a free-standing HfO2 slab (parent phase: polar orthorhombic Pca21, orientation: (111), cation layers: 10) (polar axis c, with 1 × (OH⁻ added on the positive face and H⁺ added on the negative face) per 45 Å² cell) was studied in r2SCAN+rVV10 (remark: not checked against measurements), where its ⟨q_Bader⟩ of cations in cation layer 7 (numbered from the surface that P points to) equals 2.66 e, its ⟨q_Bader⟩ of cations in cation layer 8 (numbered from the surface that P points to) equals 2.66 e, its ⟨q_Bader⟩ of cations in cation layer 9 (numbered from the surface that P points to) equals 2.67 e and its ⟨q_Bader⟩ of cations in cation layer 10 (numbered from the surface that P points to) equals 2.64 e.
Within r2SCAN+rVV10, an unsupported slab model of β-Ga2O3(010) built from 10 cation layers of the C2/m crystal (indexed on a 12.2 × 3.0 × 5.8 Å cell, with 2 H2O taken up on each face per 69 Å² cell) (remark: not checked against measurements; sensitive to the arrangement of H) is found to have an average net cation charge from Bader analysis in cation layer 7, counted from the termination with the higher vacuum level of 1.96 e, an average net cation charge from Bader analysis in cation layer 8, counted from the termination with the higher vacuum level of 1.95 e, an average net cation charge from Bader analysis in cation layer 9, counted from the termination with the higher vacuum level of 1.95 e and an average net cation charge from Bader analysis in cation layer 10, counted from the termination with the higher vacuum level of 1.89 e.